Simulation summary

At the DFT (r2SCAN) level, In on Ti's site in rhombohedral BaTiO3 in R3m shows a Bader charge on In for defect charge state q = +1 of 1.97 e and a Bader charge on In for defect charge state q = -1 of 1.97 e.
According to r2SCAN+rVV10, a top In atom (originally bonded to 6 F) carrying 1 OiPr (the surface has 1 F fewer) on InF3(01-12) (1.17 nm² cell) has a Bader charge q of the indium atom of 2.19 e, a total Bader charge on the ligands of -0.57 e, an outward relaxation of the In atom of 0.02 Å, a d_min(In–surface) of 2.08 Å and a remaining back-bond count of the In atom to the surface of 5.